Simulation summary

LaYAl2O6 [#44] by r²SCAN -> density 5.94 g/cc, energy relative to competing phases 29 meV per atom, cohesive energy per atom 6.83 eV/atom
Ba2InO3Cl [#129] by r2SCAN+rVV10 -> volume per atom 19 Å³/atom